Calculated properties

PET-OMAD-S (machine-learned potential) run on PbSnO3 (R-3), on the lattice of CdSnO3 finished: frequency of the lowest Γ-point optical mode (negative values denote imaginary frequencies) = 102.2 cm^-1
PBEsol run on Sr2Sb2O7 (Imma), -2.4% biaxial strain in the (001) plane, other dimensions held finished: frequency of the lowest Γ-point optical mode (negative values denote imaginary frequencies) = 61.67 cm^-1, average ε_∞ = 4.011, directionally averaged long-wavelength refractive index = 2.003
PBEsol run on monoclinic scandium tin oxide Sc₄SnO₈ (No. 12), constrained to the Ga₄SnO₈ lattice finished: frequency of the lowest Γ-point optical mode (negative values denote imaginary frequencies) = 111.9 cm^-1, average ε_∞ = 4.460, directionally averaged long-wavelength refractive index = 2.112
PBEsol run on tetragonal hafnium chromium nitride HfCr₂N (No. 129), constrained to the HfV₂N lattice finished: frequency of the lowest Γ-point optical mode (negative values denote imaginary frequencies) = -40.59 cm^-1
Stillinger-Weber (force field) run on Cd5Se2Te3 (R3m) finished: frequency of the lowest Γ-point optical mode (negative values denote imaginary frequencies) = 32.67 cm^-1
PET-OMat-S+D3(BJ) (machine-learned potential) run on monoclinic sodium aluminum selenide NaAlSe₂ (No. 15), +1.6% equibiaxial strain in (001), other strain components zero (remark: doubtful: it relaxed to a cell whose proportions differ from the given one's by over 8%) finished: frequency of the lowest Γ-point optical mode (negative values denote imaginary frequencies) = 83.22 cm^-1
PBEsol run on Ni7Ge (Fm-3m), +2.4% biaxial strain in the (001) plane finished: frequency of the lowest Γ-point optical mode (negative values denote imaginary frequencies) = 94.79 cm^-1
PBEsol run on rhombohedral intermetallic Pd₃CuNi₂In₆ (No. 148), constrained to the Pd₃CuAu₂In₆ lattice finished: frequency of the lowest Γ-point optical mode (negative values denote imaginary frequencies) = 53.69 cm^-1
r2SCAN run on orthorhombic intermetallic TaVGa₂ (No. 38), (001) plane strained biaxially by +0.8% finished: frequency of the lowest Γ-point optical mode (negative values denote imaginary frequencies) = 70.33 cm^-1
PET-OMAD-S (machine-learned potential) run on Sn2GeSiO8 (Cmm2) finished: frequency of the lowest Γ-point optical mode (negative values denote imaginary frequencies) = 116.6 cm^-1, average κ_L at room temperature = 17.37 W/m-K, Tr(κ_L)/3 at room temperature with zero isotopic mass variance = 17.95 W/m-K
LDA run on trigonal S₃Se₃Sn₂Ti (No. 156), under 2 GPa finished: frequency of the lowest Γ-point optical mode (negative values denote imaginary frequencies) = 30.30 cm^-1
r2SCAN run on cubic intermetallic TiNiCuAl (No. 216), (001) plane strained biaxially by +1% finished: frequency of the lowest Γ-point optical mode (negative values denote imaginary frequencies) = 129.3 cm^-1
PET-OMat-S (machine-learned potential) run on tetragonal AsBiMg₂Rb₂ (No. 99) finished: frequency of the lowest Γ-point optical mode (negative values denote imaginary frequencies) = 56.53 cm^-1
PBEsol run on monoclinic cesium silver aluminum fluoride CsAgAlF₆ (No. 5), constrained to the RbAgAlF₆ lattice finished: frequency of the lowest Γ-point optical mode (negative values denote imaginary frequencies) = -31.61 cm^-1
LDA run on trigonal calcium zinc telluride Ca₂ZnTe₃ (No. 164) finished: frequency of the lowest Γ-point optical mode (negative values denote imaginary frequencies) = 59.89 cm^-1
r2SCAN run on rhombohedral Cd₃Se₂Te₃Zn₂ (No. 160) finished: frequency of the lowest Γ-point optical mode (negative values denote imaginary frequencies) = 22.16 cm^-1, average κ_L at room temperature = 2.626 W/m-K, lattice thermal conductivity perpendicular to the c axis at room temperature = 2.684 W/m-K, Tr(κ_L)/3 at room temperature with zero isotopic mass variance = 2.657 W/m-K
PET-OMat-S (machine-learned potential) run on Ru2Ni (I4/mmm) finished: frequency of the lowest Γ-point optical mode (negative values denote imaginary frequencies) = 167.0 cm^-1
r2SCAN run on trigonal ClFeNaO₆ (No. 149) finished: frequency of the lowest Γ-point optical mode (negative values denote imaginary frequencies) = 160.4 cm^-1
r2SCAN run on monoclinic rubidium hydrosulfide (No. 11) finished: frequency of the lowest Γ-point optical mode (negative values denote imaginary frequencies) = 35.71 cm^-1, average ε_∞ = 2.647, directionally averaged long-wavelength refractive index = 1.627
r²SCAN+D3(BJ) run on monoclinic vanadium molybdenum niobium sulfide VMoNbS₆ (No. 8), (001) plane strained biaxially by +2% finished: frequency of the lowest Γ-point optical mode (negative values denote imaginary frequencies) = 118.9 cm^-1
PET-OMat-S (machine-learned potential) run on hexagonal intermetallic CaAu₂Al (No. 194) finished: frequency of the lowest Γ-point optical mode (negative values denote imaginary frequencies) = 47.87 cm^-1
PBEsol run on Mg2ZnN2 (C2/m) finished: frequency of the lowest Γ-point optical mode (negative values denote imaginary frequencies) = 106.9 cm^-1
optB88-vdW run on antiperovskite Ca3SnO (Pm-3m), -0.75% biaxial strain in the (111) plane finished: frequency of the lowest Γ-point optical mode (negative values denote imaginary frequencies) = 111.6 cm^-1
rVV10 run on ZrSn2Se4Te2 (P3m1), -0.75% biaxial strain in the (0001) plane finished: frequency of the lowest Γ-point optical mode (negative values denote imaginary frequencies) = 15.05 cm^-1
r2SCAN run on monoclinic As₂AuGe (No. 12), (010) plane strained biaxially by +1.5% finished: frequency of the lowest Γ-point optical mode (negative values denote imaginary frequencies) = 15.91 cm^-1
r2SCAN run on NiCu2Al (F-43m), on the lattice of PtCu2Al finished: frequency of the lowest Γ-point optical mode (negative values denote imaginary frequencies) = 129.5 cm^-1
r2SCAN run on MnCo4Ga3 (R-3m), -2.4% biaxial strain in the (0001) plane finished: frequency of the lowest Γ-point optical mode (negative values denote imaginary frequencies) = 149.3 cm^-1
PET-OMat-S (machine-learned potential) run on NiCuSb2 (P-3m1) finished: frequency of the lowest Γ-point optical mode (negative values denote imaginary frequencies) = 103.3 cm^-1
HSEsol run on tetragonal lithium strontium silver oxide LiSr₂AgO₄ (No. 123), uniaxially strained by +3% along [001], zero transverse strain finished: frequency of the lowest Γ-point optical mode (negative values denote imaginary frequencies) = 88.40 cm^-1
PBEsol run on Li4Cu (I4/mmm) finished: frequency of the lowest Γ-point optical mode (negative values denote imaginary frequencies) = 88.40 cm^-1
rigid-ion Morse (force field) run on rhombohedral lithium iron tin oxide LiFeSn₂O₆ (No. 146) (remark: not the ground state) finished: frequency of the lowest Γ-point optical mode (negative values denote imaginary frequencies) = 167.8 cm^-1
r²SCAN+D3(BJ) run on trigonal As₂HfO₈Sr (No. 164) finished: frequency of the lowest Γ-point optical mode (negative values denote imaginary frequencies) = -58.48 cm^-1, average ε_∞ = 3.119, directionally averaged long-wavelength refractive index = 1.766, refractive index difference n_e − n_o = -0.005